With GGA-PBEsol, we obtain for a periodic stack of TiO₂ and SnO₂ (100) layers sharing one rutile lattice (2/2 cation-layer stacking, stress-free Pc structure) (remark: not checked against measurements) a lowest non-acoustic phonon frequency at the gamma point (24-atom cell, LO-TO splitting omitted) of 103 cm-1 and an ω_max(Γ) (optical modes, 24-atom cell, no LO-TO splitting) of 788 cm-1.